DFT results

At the SOGGA11 level, AuIn2 [Fm-3m] (+1.5% strain along the [110] axis, no transverse cell relaxation) (remark: without LO-TO splitting) shows a maximum zone-center phonon frequency (no LO-TO splitting) of 121 1/cm.
According to GGA-PBEsol, CuGeSb [P213] (remark: without LO-TO splitting) has a maximum zone-center phonon frequency (no LO-TO splitting) of 215 1/cm.